baddeleyite-type hafnia, nearest-neighbor Ba_Hf–V_O pair, 3-fold Hf-coordinated O site, mean distance 2.08 Å, total magnetic moment 0 μB for q = -2 and 1 μB for q = -3; DFT-HSE06 (remark: such energies were too low in their lab check); E_abs for electron photoemission to the conduction band from q = -3 (vertical): 0.92 eV
α-aluminum oxide, nearest-neighbor Si_Al–H_i pair, net magnetization 1 μB (q = -1), 0 μB (q = -2), metastable geometry for q = -1; DFT-HSE06 (remark: it has rearranged away from the named sites; such energies were too low in their lab check); E_abs for electron photoemission to the conduction band from q = -2 (vertical): 3.83 eV; vertical luminescence energy for valence-band hole capture, initial defect charge -2: 4.28 eV